DFT results

GaAlSc4N6 (C2/m) by LDA (remark: doubtful: it includes the strain energy of another functional's geometry) => excess enthalpy over a mechanical mixture of Immm Sc2AlN3 and Immm Sc2GaN3 -1.162 meV atom⁻¹